DFT results

Y5Sb3 (P63/mcm), La substituting for Y (15-fold site), 1 in 20
functional: r2SCAN meta-GGA
cell parameter a: 9.001 Å
unit cell dimension c: 6.359 Å
⟨d⟩ from the doped site to its 15 NNs: 3.675 Å
lattice volume change on a per-atom basis: 0.972 %

chalcopyrite CdSnAs2, Mo_Sn, site fraction 1/8
functional: PET-OMat-S (machine-learned potential)
energy of substitution: 1.69 eV

BeCdGeO4 (I-4, tetragonal), In_Ge, site fraction 1/5
functional: HSE06 hybrid DFT
remark: doubtful: it includes the strain energy of another functional's geometry
energy of substitution: 4.54 eV

YNiAu (P21/c, monoclinic), (001)-oriented surface, 3.4 Å slab
functional: MACE-MPA-0 (machine-learned potential)
specific surface energy: 1.28 J/m²

SnGeTe2 (Fdd2)
functional: r2SCAN meta-GGA
cell parameter a: 8.663 Å
lattice parameter b: 12.38 Å
unit cell dimension c: 9.158 Å

MgAg6Bi (P-6m2, hexagonal)
functional: r2SCAN meta-GGA
N(E) within ~0.4 eV of E_F: 0.324 states/eV per atom

SrSeO4 (I41/a), (001) surface, 9.1 Å film
functional: HLE17
electron affinity: 4.55 eV

CaZn2GaAl, (100)-cut slab, thickness ≈ 10 Å, indexed as {100} in the underlying tetragonal cell, Cd substituted for the outermost Al
functional: HSE06 hybrid DFT
N(E) within ~0.2 eV of E_F: 0.413 states/eV per atom